First-principles data

[DFT (PBE)] (100)-oriented Co1 Ge2 Pd1 surface [P2_1, #4], thickness t = 14.3 Å: calculated band gap Eg = 0.00 eV
[PBE+D3(BJ)] TiSn2S6 [C2/m], sheet, 2 layers: conduction-band effective mass = 1.02 mₑ
[DFT (r2SCAN)] Nb1 O8 Ta1 Ti2 [Pmmm, #47]: net spin moment = 0.14 μ_B/atom
[revTPSS] cubic magnesium peroxide, neutral Mg monovacancy (VMg), supercell of 24 atoms, under magnesium-rich conditions (remark: doubtful: it includes the strain energy of another functional's geometry): formation energy E_f = 8.36 eV
[PBE+D3(BJ)] S1 Se1 Sn1 [P6_3mc, #186], 2D slab, 2 ML: nearest-neighbor distance averaged over all atoms = 2.642 Å, thickness between the outermost atoms = 9.065 Å, average interlayer spacing = 5.985 Å
[rev-vdW-DF2] brucite MgH2O2: conduction-band effective mass = 0.44 mₑ
[DFT (PBEsol)] hafnium indium carbide MAX phase, Hg dopant on an In site (HgIn), 1 of 8 replaced: D(E) averaged from about 0.4 eV below to about 0.4 eV above EF = 0.309 states/eV per atom
[DFT (LDA)] BaSrZr2O6 [Imm2] (remark: doubtful: it includes the strain energy of another functional's geometry): SrZrO3–BaZrO3 mixing energy (Imma endmembers as reference) = 9.975 meV per atom
[WC] hexagonal InGaO3 [P63/mmc], neutral Ga-on-In antisite, 30-atom cell: calculated widest gap in the density of states around EF = 1.353 eV, calculated energy gap between occupied and unoccupied states = 1.353 eV; vs lab value: undoped InGaO3 (β-Ga2O3 type, C2/m): band gap = 3.3 eV (approximate)
[DFT (PBEsol)] CsGaRe2O6 [P4/mmm], Sb substituting for Re, 1 in 6: D(E) averaged from about 0.4 eV below to about 0.4 eV above EF = 0.389 states/eV per atom
[revTPSS] Bi2 Ca1 Mg2, (11-20)-oriented film, thickness: approx. 10 Å: conduction band minimum below the vacuum level = 3.36 eV
[rev-vdW-DF2] Mo2 S3 Se1 [C2/m, #12], 2D slab, layer count 1 (remark: doubtful): conduction band minimum below the vacuum level = 4.04 eV
[DFT (LDA)] Al1 Co6 Nb1 [P4/mmm, #123], neutral Al-on-Nb antisite defect (AlNb), 32-atom host supercell: D(E) averaged from about 0.4 eV below to about 0.4 eV above EF = 1.426 states/eV per atom, DOS spin polarization near EF = -16.49 %, highest spin moment of any atom = 0.622 μB
[r2SCAN+D4] body-centered cubic gold, neutral single vacancy (VAu), 32-atom host supercell: D(E) averaged from about 0.4 eV below to about 0.4 eV above EF = 0.268 states/eV per atom
[DFT (r2SCAN)] Au2 Mn1 [I4/mmm, #139], Ga dopant on an Au site (GaAu), 1 of 18 replaced: D(E) averaged from about 0.4 eV below to about 0.4 eV above EF = 0.278 states/eV per atom, DOS spin polarization near EF = -2.05 %, highest spin moment of any atom = 4.179 μB
[HSE06@PBE] (11-20)-oriented 2H-SiGe surface, H-terminated 7.9 Å slab: conduction band minimum below the vacuum level = 2.78 eV
[DFT (PBEsol)] Pt2GeSi [P21/m], Bi substituting for Si, 1 in 8: cell parameter a = 5.788 Å, b-axis length = 3.665 Å, c = 6.053 Å, mean dopant–neighbour distance over the 8 closest atoms = 2.842 Å, ΔV_atom/V_atom = 3.193 %
[DFT (PBEsol)] PdCu4Al4Sn [Cm]: D(E) averaged from about 0.4 eV below to about 0.4 eV above EF = 0.221 states/eV per atom
[PET-OMAD-S (machine-learned potential)] Ag4 Cd1 Cu4 Zn3 [Pmm2, #25]: maximum zone-centre phonon frequency ω_max of the modelled cell = 323.8 cm-1
[DFT (LDA)] (110)-oriented lithium vanadium oxyfluoride surface [C2/m, #12], thickness t = 7.9 Å: conduction band minimum below the vacuum level = 3.06 eV
[SevenNet-0 (machine-learned potential)] Al1 In1 S3 [R-3, #148] (remark: without LO-TO splitting): highest-frequency Γ mode without LO–TO splitting = 341 cm-1
[DFT (LDA)] Mg1 O2 Zn1 [R-3m, #166], neutral Mg monovacancy (VMg), 28-atom cell, μi = μi(pure element): formation energy E_f = 7.52 eV
[DFT (LDA)] aluminum arsenide, (001)-oriented film, approximately 8 Å thick, with Sb on the outermost Al sites: work function Φ = 4.64 eV
[PBEsol+D3] Br3 I1 Mg2 [P3m1, #156], S dopant on an I site (SI), doped with 25% sulfur (remark: doubtful: the moment doesn't fit the electron count, so bands are partly filled on this k-mesh): total spin magnetic moment of the cell = 0.550 μB, highest spin moment of any atom = 0.123 μB
[DFT (PBEsol)] Al1 Ga1 In1 P3 [P3m1, #156], Cd dopant on an In site (CdIn), 1 of 4 replaced (remark: doubtful: the moment doesn't fit the electron count, so bands are partly filled on this k-mesh): total spin magnetic moment of the cell = 0.592 μB, highest spin moment of any atom = 0.066 μB
[vdW-DF-cx] (100)-oriented Ge1 Ru2 Si1 surface [P2_1, #4], thickness t = 9.5 Å: work function Φ = 4.59 eV
[DFT (r2SCAN)] (010)-oriented Ge1 S3 Sn4 Te2 surface [R3m, #160], thickness t = 4.2 Å: valence band maximum below the vacuum level = 4.95 eV
[DFT (PBEsol)] Hf1 O5 Se3 Ta3 [Pmm2, #25]: heat of formation = -1.94 eV atom⁻¹
[DFT (PBE)] φ-AgIn2 [I4/mcm, #140], neutral Ag monovacancy (VAg), 24-atom host supercell: D(E) averaged from about 0.4 eV below to about 0.4 eV above EF = 0.439 states/eV per atom
[DFT (PBEsol)] Cu1 Zn1, (110)-oriented film, approximately 8 Å thick, with Ti on the outermost Cu sites: work function Φ = 4.64 eV
[PET-OMat-S (machine-learned potential)] Ca1 Pt5 [P6/mmm, #191], Zr dopant on a Ca site (ZrCa), 1 of 6 replaced: ΔE_sub = 0.36 eV
[DFT (PBEsol)] Ge6 Si1 Sn5 [P31m, #157], neutral Sn monovacancy (VSn) (site 2 of 2), 36-atom cell, μi = μi(pure element) (remark: doubtful): formation energy E_f = 1.67 eV